Crystal	Case	Theory	Remark	Result
cleavage of the Si–C bond in SiF<sub>3</sub>-CH<sub>2</sub>Si(OH)<sub>3</sub> (model cluster for SiC or SiCO) by aqueous OH⁻	explicit solvation by 3 further H2O, 1 mol dm⁻³ etchant, by an associative mechanism	ωB97M-V/C-PCM//B3LYP-D4	this method missed its lab check; the change with temperature is unreliable	common logarithm of the transition-state theory (TST) rate per bond per second in 1 molar etchant at 80 °C -8.7
neutral Mo–O bond hydrolysis in MoO<sub>2</sub>(OH)–OMoO<sub>2</sub>OH (MoO<sub>3</sub> cluster model) in water	1 additional explicit water molecule(s), neat water, hydrolysis pathway	ωB97M-V/C-PCM//B3LYP-D4	this method missed its lab check; the change with temperature is unreliable; the metal has fewer neighbors than in many solids, so may react far more easily than its film; the metal may hold too few waters; ωB97M-V's barriers on metals are below measured ones; forms with a further bridge, which can be much lower, were left out	log10(k<sub>Eyring</sub>/s⁻¹) per bond at 80 °C in pure water 5.6; log10(k<sub>Eyring</sub>/s⁻¹) per bond at 160 °C in pure water 6.7
Ge-Ge bond rupture of Ge(OH)-Ge under attack by OH⁻ in aqueous solution, at a corner of a ten-atom cage of germanium with H caps, as on a (111) face (cluster model)	adduct-free direct pathway, 1 M etchant, 3 added explicit waters	r²SCAN-D4/SMD//B3LYP-D4	this method missed its lab check; the change with temperature is unreliable; ωB97M-V's barriers for Ge and SiGe are far above those from measured etch rates	common logarithm of the transition-state theory (TST) rate per bond per second in 1 molar etchant at 80 °C 0.0
aqueous oxidation of the Si-Si bond of Si(OH)3-SiH2PH2 (a cluster model of phosphorus-doped silicon) by HO2⁻	3 additional explicit water molecules, 1 M etchant, stepwise oxidation	DLPNO-CCSD(T)/CBS//B3LYP-D4 plus ωB97M-V/SMD solvation	this method missed its lab check; the change with temperature is unreliable	common logarithm of the transition-state theory (TST) rate per bond per second in 1 molar etchant at 80 °C 6.7
reaction of H<sub>3</sub>O⁺(aq) with the SiO<sub>2</sub> model cluster Si(OH)<sub>3</sub>-OSi(OSiH<sub>3</sub>)<sub>3</sub> that hydrolyzes the Si–O bond	explicit solvation by 3 further H2O, 1 mol dm⁻³ etchant, by an associative mechanism	PBE0-D3(BJ)/SMD//B3LYP-D4	this method missed its lab check; the change with temperature is unreliable; probably too high, as the hydronium must stay beside the bond	common logarithm of the transition-state theory (TST) rate per bond per second in 1 molar etchant at 80 °C -2.0; common logarithm of the transition-state theory (TST) rate per bond per second in 1 molar etchant at 160 °C -1.3
B–N bond breaking in the BN model cluster B(NH<sub>2</sub>)<sub>2</sub>–NHB(NH<sub>2</sub>)<sub>2</sub> by F⁻ in water	explicit solvation by 3 further H2O, 1 mol dm⁻³ etchant, by an associative mechanism	ωB97M-V/C-PCM//B3LYP-D4	this method missed its lab check; the change with temperature is unreliable	common logarithm of the transition-state theory (TST) rate per bond per second in 1 molar etchant at 80 °C -8.0
Ge-O bond breaking by HF(aq) in SiGe modeled as a GeH<sub>2</sub>(SiH<sub>3</sub>)-OH cluster	explicit solvation by 3 further H2O, 1 mol dm⁻³ etchant, by an associative mechanism	PBE0-D3(BJ)/SMD//B3LYP-D4	this method missed its lab check; the change with temperature is unreliable	common logarithm of the transition-state theory (TST) rate per bond per second in 1 molar etchant at 80 °C 2.7
aqueous cleavage of the In-O bond of In(OH)2(H2O)-OZn(OH)(H2O)2 (a cluster model of an oxide of In, Ga, Zn or Sn, such as IGZO or ITO) by H2O2 (keeping its O-O bond)	extra explicit waters: 3, etchant: 1 M, path: new group binds to the metal first	PBE0-D3(BJ)/SMD//B3LYP-D4	this method missed its lab check; the metal has fewer neighbors than in many solids, so may react far more easily than its film; the metal may hold too few waters; ωB97M-V's barriers on metals are below measured ones; forms with a further bridge, which can be much lower, were left out	common logarithm of the transition-state theory (TST) rate per bond per second in 1 molar etchant at 25 °C 6.5
aqueous reaction of H<sub>3</sub>PO<sub>4</sub> with BF<sub>2</sub>-OSi(OH)<sub>3</sub> (a model cluster for borosilicate glass) that breaks the B–O bond	explicit solvation by 3 further H2O, 1 mol dm⁻³ etchant, by an associative mechanism	PBE0-D3(BJ)/SMD//B3LYP-D4	this method missed its lab check; rough, as its top isn't a saddle	common logarithm of the transition-state theory (TST) rate per bond per second in 1 molar etchant at 25 °C -0.1
Zr-O bond breaking by H<sub>3</sub>PO<sub>4</sub>(aq) in ZrO<sub>2</sub> modeled as a Zr(OH)<sub>3</sub>-OZr(OH)<sub>3</sub> cluster	no additional explicit H2O molecules, 1 mol/L etchant, path in which the incoming group first binds to the metal	PBE0-D3(BJ)/SMD//B3LYP-D4	this method missed its lab check; the change with temperature is unreliable; the metal has fewer neighbors than in many solids, so may react far more easily than its film; the metal may hold too few waters; ωB97M-V's barriers on metals are below measured ones; forms with a further bridge, which can be much lower, were left out	common logarithm of the transition-state theory (TST) rate per bond per second in 1 molar etchant at 80 °C 5.1; common logarithm of the transition-state theory (TST) rate per bond per second in 1 molar etchant at 160 °C 6.4
the aqueous oxidation of the Ge-Ge bond of Ge(OH)F2-GeH3 (a cluster model of germanium) by peracetic acid	3 further explicit waters, etchant at 1 mol/L, multistep oxidation	PBE0-D3(BJ)/SMD//B3LYP-D4	this method missed its lab check; the change with temperature is unreliable; B3LYP-D4 and ωB97M-V disagree, so the saddle may be misplaced; ωB97M-V's barriers for Ge and SiGe are far above those from measured etch rates	common logarithm of the transition-state theory (TST) rate per bond per second in 1 molar etchant at 80 °C -1.5
Si–N bond-breaking reaction of Si(NHSiH<sub>3</sub>)F<sub>2</sub>-NHSiH<sub>3</sub> (a cluster representing silicon nitride) with HF and HCl in water	3 extra explicit H2O, [preassociated etchant] = 1 M, associative mechanism	r²SCAN-D4/SMD//B3LYP-D4	this method missed its lab check; the change with temperature is unreliable; ωB97M-V's Si-N barriers are far below those from measured etch rates	log10(k<sub>Eyring</sub>/s⁻¹) per bond at 80 °C with 1 mol/L pre-associated etchant 4.8